the first transition state in the aqueous cleavage of the Ge-O bond of Ge(OH)2F-OGe(OH)3 (a cluster model of GeO2) by H2O2 (keeping its O-O bond), 3 further explicit waters, etchant at 1 mol/L, associative path; at this point: Ge-O forms and H transfer by B3LYP-D4/C-PCM -> d(Ge–O) for the bond to the leaving group 1.754 Å, magnitude of the imaginary vibrational frequency 46 1/cm, Ge···O distance for the bond being formed 2.916 Å, ∠(forming bond, bond to LG) 72 deg
first intermediate in the aqueous cleavage of the Ge-O bond of GeCl(OH)2-OGeH3 (a cluster model of GeO2) by F⁻, 3 further explicit waters, etchant at 1 mol/L, associative path; at this point: adduct by B3LYP-D4/C-PCM -> d(Ge–O) for the bond to the leaving group 1.781 Å, Ge–F distance to the incoming group 1.843 Å, angle of the new bond relative to the bond to the leaving group 92 deg
first saddle point on the reaction path for Ge–O bond rupture by H3PO4 in water-solvated Ge(OH)3-OGeH3 (cluster model for GeO2), 3 further explicit waters, etchant at 1 mol/L, associative path; at this point: Ge-O forms by B3LYP-D4/C-PCM -> d(Ge–O) for the bond to the leaving group 1.792 Å, magnitude of the imaginary vibrational frequency 86 1/cm, Ge···O distance for the bond being formed 2.453 Å, ∠(forming bond, bond to LG) 82 deg
second transition state in the aqueous cleavage of the Ge-O bond of Ge(OH)2F-OSiH3 (a cluster model of SiGe's oxide) by HCl, 3 further explicit waters, etchant at 1 mol/L, its parts already together, associative path; at this point: H transfer by B3LYP-D4/C-PCM -> d(Ge–O) for the bond to the leaving group 1.955 Å, magnitude of the imaginary vibrational frequency 417 1/cm
first intermediate in the aqueous cleavage of the Ge-O bond of GeF3-OSiH3 (a cluster model of SiGe's oxide) by HF, 3 further explicit waters, etchant at 1 mol/L, associative path; at this point: adduct by B3LYP-D4/C-PCM -> d(Ge–O) for the bond to the leaving group 1.779 Å
first transition state in the aqueous cleavage of the Ge-O bond of Ge(OH)2F-OSiH3 (a cluster model of SiGe's oxide) by acid hydrolysis with H3O⁺, 3 further explicit waters, etchant at 1 mol/L, associative path; at this point: Ge-O forms by B3LYP-D4/C-PCM -> d(Ge–O) for the bond to the leaving group 1.741 Å, magnitude of the imaginary vibrational frequency 84 1/cm, Ge···O distance for the bond being formed 2.750 Å, ∠(forming bond, bond to LG) 82 deg